{"formula": "sinoite (disilicon dinitride oxide)", "case": "substitutional P impurity at the O site, chemical potentials referenced to the elemental phases", "xc": "rev-vdW-DF2 with HSE06 band edges", "remark": "not converged with the cell's size; not checked against measurements", "defect formation energy E^f for a mid-gap Fermi level [eV]": 6.30, "ground-state defect charge for EF − EV = Eg/2 [e]": -1}
{"formula": "(N2)_i in amorphous In–Ga–Zn–O (In:Ga:Zn = 3:1:1)", "case": "εF at the CBM, chemical potential taken from N2 gas", "xc": "HISS", "remark": "a learned potential made the glass; not checked against measurements; without dispersion", "standard deviation of the energy of formation at charge 0 across sites neighbouring voids [eV]": 0.45}
{"formula": "bare Ru(0001)", "case": "reaction Ru(dmbd)(CO)3 → C9H9O3Ru* + H* (by C-H scission; Ru(dmbd)(CO)3 = tricarbonyl(2,3-dimethylbutadiene)ruthenium) at a full inhibitor layer of 3-hexyne (bound by hexyne → C6H9* + ½ H2; 3.2 per nm²), less one molecule per cell,, 1.57 nm² cell", "xc": "rev-vdW-DF2//r2SCAN+rVV10", "remark": "not checked against measurements; a product has no bond to the surface, and might desorb", "ΔE, separated reactants → adsorbed products [eV]": 0.82}
{"formula": "amorphous multicomponent oxide with In, Ga and Zn cations in a mole ratio of 5:1:6", "case": "Zn atom (neighbours O at 1.88, 1.93 and 1.95 Å; nearest metal In at 2.73 Å; 1.98 Å from the defect) at an O vacancy (charge +1; the missing O was bonded to 1 In and 3 Zn; nearest metals In at 1.6 Å, Zn at 2.0 Å, Zn at 2.2 Å, Zn at 2.6 Å and Zn at 3.0 Å)", "xc": "r2SCAN meta-GGA", "remark": "a learned potential made the glass; this form is never the stable one in HSE06", "s-orbital spin population in the atom's PAW sphere [electrons]": 0.012, "l = 1 projected spin population in the atom's PAW augmentation sphere [electrons]": 0.028, "on-site d spin population (PAW sphere) [electrons]": 0.022}